According to r2SCAN, Co5Al8 (I-43m, No. 217) has a calculated band-gap energy of 0.00 eV. At the Boltzmann equation in r2SCAN+rVV10 level, HgCd2Se3 (Imm2, No. 44) (temperature: 300) shows a mean phonon thermal conductivity κph at 300 K calculated using r2SCAN with van der Waals corrections of 0.942 W/(m·K), a lattice thermal conductivity along the least conductive direction at 300 K (BTE, r2SCAN) of 0.81 W/(m·K), a κL anisotropy (max/min) at 300 K from the r²SCAN phonon BTE of 1.40, a r2SCAN Boltzmann-equation mean phonon linewidth relative to frequency at 300 K of 4.36 % and a proportion of κL due to wave-like phonon tunnelling at 300 K (Boltzmann equation, r2SCAN) of 9.93 %. At the HSEsol level, AgZn2GaS4 (I-42m, No. 121) shows a clamped-ion dielectric permittivity ε(∞) of 5.58, a frequency of the lowest-lying optic mode at the zone centre of 62 cm-1 and a maximum phonon frequency ω_max at Γ (with NAC) of 400 cm-1. According to r2SCAN, of the electrons alone, at long wavelengths, Nb2Sb24O41 (P222) has a birefringence Δn of 0.053 and a RI of 2.351. According to r2SCAN, FeCoSi (100) (Pnma, No. 62) has a work function φ of 4.41 eV. At the r2SCAN level, Y2SiH (Cmcm, No. 63) shows a V/N of 19.8 Å^3/atom. According to HSE06, Ag2BeGeO4 (Pc, No. 7) has a magnetic moment per atom of 0.00 μB per atom. According to r2SCAN, Mg2HgSe3 (110) (Cmc2_1, No. 36) has an E_vac − E_VBM of 6.34 eV.